Calculated properties

Crystal; Symmetry; Case; Functional; H adsorption energy at an anion site [eV]
(100)-oriented spinel ZnFe2O4 surface; -; -; r2SCAN+U; -1.06
(101)-oriented O5 Sr1 V2 surface; Pmmn; -; r2SCAN+U; -0.30
LaMoO4; C2/c; (010) surface; r2SCAN+U; -0.65
HfV2O7; Pa-3; (100) surface; r2SCAN+U; -0.35
perovskite MnVO3; Pnma; (100) surface; r2SCAN+U; -0.72
(010)-oriented La2 Mo2 O7 surface; Pnnm; -; r2SCAN+U; -0.47
Fe2WO6; Pbcn; (010) surface, on: anion, u: Fe 1; r2SCAN+U with 1 eV on Fe; -0.76
(100)-oriented O7 V2 Zr1 surface; Pa-3; -; r2SCAN+U; -0.34
(11-20)-oriented Mo2 O3 surface; R-3c; on: anion; r2SCAN+U; -0.56
(001)-oriented Ga1 O5 V2 surface; P-1; -; r2SCAN+U; -0.83
(0001)-oriented hexagonal ZnTiO3 surface; -; on: anion; r2SCAN meta-GGA; 0.93
(11-20)-oriented Hf1 Mg1 O3 surface; R-3; on: anion; r2SCAN meta-GGA; 0.89